HSE06 predicts that Ca2BiF (space group P2_1/c) has a theoretical band gap of 1.56 eV.

HSE06 predicts that molybdenum(III) sulfide (Mo2S3) (space group P2_1/m) has a theoretical band gap of 0.00 eV.

r²SCAN+U gives V4O5F7 (space group P1) a theoretical band gap of 1.13 eV.

r²SCAN gives HfPdPt (space group I4mm) a theoretical band gap of 0.00 eV.

HSE06 gives MnBrF (space group P2_1/m) a theoretical band gap of 4.55 eV.

HSE06 gives Sn2SbAs (space group R3m) a theoretical band gap of 0.00 eV.

HSE06 gives BaV8O21 (space group P-1) a theoretical band gap of 2.41 eV.

HSE06 predicts that Ba2InSbP (space group P21/m) has a theoretical band gap of 0.00 eV.